Calculated properties

Within optB88-vdW on rev-vdW-DF2 geometries, an ordered monolayer of the sulfonic acid C8H18O3S (R-SO3H → RSO3* + ½ H2, R = octyl) on Co(0001) (clean surface) (grafting density 4.76 molecules/nm², 1 per simulation cell) (remark: not checked against measurements; uncertain by about 0.2 μB) is found to have a coating-induced spin moment change of the ferromagnetic slab of 0.1 μB per molecule.